Simulation summary

When SrSiO$_{3}$ [P$\bar{1}$, triclinic] is calculated with r2SCAN meta-GGA, the rms displacement of O along the a axis at 298 K is 0.100 Å, the rms vibrational amplitude of O in the b direction at 298 K is 0.099 Å and the 298 K rms displacement ⟨u_c²⟩^(1/2) of oxygen atoms is 0.092 Å.
We ran r2SCAN with spin–orbit coupling on p-type transport in barium gallium aluminum oxide BaGaAlO$_{4}$ [C2, monoclinic] and found that its S at carrier concentration 1e+18 cm⁻³ and T = 300 K is 666 μV/K, its S at carrier concentration 1e+19 cm⁻³ and T = 300 K is 469 μV/K, its S at carrier concentration 1e+20 cm⁻³ and T = 300 K is 277 μV/K and its S at carrier concentration 1e+21 cm⁻³ and T = 300 K is 119 μV/K.
We ran HSE06 with spin–orbit coupling on BaTeS$_{2}$ [Imm2, orthorhombic] and found that its S (undoped, 900 K) is 199 μV/K.
When CdO [I4/mcm] is calculated with r2SCAN meta-GGA (remark: may be too low, without LO-TO splitting), the phonon cut-off frequency ν$_{max}$ is 519 1/cm.